We ran r²SCAN on Si replacing Ga neighboring Si replacing Ga in ZnGaInO₄ (#10) (Ga/Zn row ordering, q = +2) (remark: such values missed their lab check, which had only other elements) and found that its mean initial-state Zn 2p binding energy shift of 4 atoms at 2.8 Å from the defect centre, relative to the pristine crystal is 0.79 eV and its mean initial-state Ga 2p binding energy shift of 2 atoms at 3.6 Å from the defect centre, relative to the pristine crystal is 0.84 eV.